DFT results

Q: What does r2SCAN give for Te at the Σ9 (221)[1-10] symmetric tilt grain boundary in fcc Ag (substituting for Ag 3.9 Å from the boundary plane, one solute atom per 0.76 nm²) (remark: this method missed its lab check)?
A: The energy change on moving the solute from a substitutional site in bulk Ag to the segregation site is 0.05 eV.